Calculations on polar Pca2₁ HfO2 containing Gd on 6.25% of cation sites together with compensating O-site vacancies on 1.56% of O sites ((001)-oriented film at +1% biaxial strain, single Hf30Gd2O63 special quasirandom structure) with r2SCAN+rVV10 (remark: not checked against measurements) yield a lattice constant a of 5.303 Å, a lattice constant b of 5.087 Å and a lattice constant c of 5.046 Å.
With LDA, we obtain for polar Pca2₁ ZrO2 containing Gd on 6.25% of cation sites together with compensating O-site vacancies on 1.56% of O sites ((111)-oriented film at +1% biaxial strain, single Zr30Gd2O63 special quasirandom structure) (remark: not checked against measurements) a lattice constant a of 5.233 Å, a lattice constant b of 5.061 Å and a lattice constant c of 5.097 Å.
Calculations on Pca2₁ Hf0.5Zr0.5O2 with 6.25% Ti on the cation sites ((001)-oriented film at +2% biaxial strain, single Hf15Zr15Ti2O64 special quasirandom structure) with PBEsol (remark: not checked against measurements) yield a lattice constant a of 5.338 Å, a lattice constant b of 5.114 Å and a lattice constant c of 4.992 Å.
Calculations on the polar Pca2₁ phase of Hf0.5Zr0.5O2 with 6.25 cat.% La and 6.25 cat.% P (zero pressure, one Hf14Zr14La2P2O64 SQS) with HSE06 (remark: not checked against measurements; the polar phase is strongly distorted; a more distorted form of the stress-free polar phase is lower) yield a lattice constant a of 5.333 Å, a lattice constant b of 5.085 Å and a lattice constant c of 5.123 Å.